Q: What does ωB97M-V//r2SCAN+rVV10 give for the reaction O-H* + Si3H8 → O-SiH2(SiH3)* + SiH4 on methylated amorphous SiO2 (a model of SiOCH), with 2.8 Si-CH3 and 1.4 OH per nm² (1.45 nm² cell) (remark: r2SCAN+rVV10 missed its lab check on barriers; one patch of a glass that a learned potential made; the slab may have a lower form)?
A: The activation barrier (from the adsorbed state) is 1.90 eV and the transition-state energy (relative to the separated reactants) is 1.33 eV.

Q: What does ωB97M-V//r2SCAN+rVV10 with a CCSD(T) cluster correction give for the etch step (*Si)SiF3 + HF(g) + HF(g) → *SiH + HF(g) + SiF4(g) (HF breaking the last Si-Si back bond, with a second HF as the proton's relay; once the site has reacted with 2 HF) on (2×1)-reconstructed Si(100) carrying one H on every dimer atom (1.18 nm² surface cell) (remark: r2SCAN+rVV10 missed its lab check on barriers)?
A: The activation barrier (from the adsorbed state) is 1.90 eV, the transition-state energy (relative to the separated reactants) is 1.27 eV and the reverse barrier (from an intermediate) is 3.27 eV.